With one-shot HSE06 on r2SCAN+rVV10 orbitals and geometries, we obtain for a Pbcn ZrO2 (111) slab in vacuum (5 cation layers) (both surfaces with 2 × (2 F in place of one O) per 48 Å² cell each, indexed to a 5.0 Å × 5.6 Å × 5.2 Å cell) (remark: this method missed its lab check; the Pbcn crystal isn't quite a minimum; the k-mesh can miss a band edge) an ionisation energy (from the bulk band edge, mean of both faces) of 9.73 eV.
With r2SCAN+rVV10, we obtain for a free-standing (010) film of 6 cation layers cut from monoclinic (P21/c) HfO2 (bare) (remark: not checked against measurements; the k-mesh can miss a band edge) an ionisation energy (mean of both faces) of 8.35 eV, an electron affinity (mean of both faces) of 3.96 eV and a computed band gap (counting any surface states) of 4.39 eV.
With r2SCAN+rVV10, we obtain for an antipolar Pbca Hf0.5Zr0.5O2 (001) slab in vacuum (6 cation layers) (indexed with a = 10.0 Å, b = 5.2 Å, c = 5.1 Å, alternating Hf/Zr layers, coverage of 5 H2O per 53 Å² surface cell on each side) (remark: not checked against measurements; some molecules are loosely bound and turn easily; sensitive to the arrangement of H; the k-mesh can miss a band edge) an ionisation energy (mean of both faces) of 6.55 eV, an electron affinity (mean of both faces) of 2.00 eV and a computed band gap (counting any surface states) of 4.56 eV.